Calculated properties

tetragonal MoBe₈Sn₄Si₃P₁₆ [I4̄, #82]
functional: r²SCAN
density: 3.44 g/cm³
energy above competing phases: 84 meV/atom
cohesive energy: 3.96 eV/atom

rhombohedral As₂Te₂S [R3̄m, #166]
functional: r2SCAN+D4
density: 5.63 g/cm³
energy above competing phases: 35 meV/atom

monoclinic Ca₇PdSn₁₆O₃₂ [Cm, #8]
functional: r²SCAN
density: 5.45 g/cm³
energy above competing phases: 157 meV/atom
cohesive energy: 4.86 eV/atom

triclinic Bi₃V₁₆O₃₂ [P1, #1]
functional: r2SCAN+U
density: 5.57 g/cm³
energy above competing phases: 13 meV/atom

InZr4N3 [P63/mmc]
functional: GGA-PBEsol
density: 7.54 g/cm³
energy above competing phases: -9 meV/atom
states at Fermi level: 0.26 per eV per atom

β-strontium monoaluminate [P6₃22, #182]
functional: r2SCAN+rVV10
density: 3.53 g/cm³
energy above competing phases: 47 meV/atom
cohesive energy: 6.29 eV/atom

triclinic Pt₇Sn₈MoS₈ [P1, #1]
functional: r²SCAN
density: 9.37 g/cm³
energy above competing phases: 113 meV/atom
cohesive energy: 4.53 eV/atom

PrBi2O4Br [P4/mmm]
functional: r²SCAN
density: 7.94 g/cm³
energy above competing phases: -65 meV/atom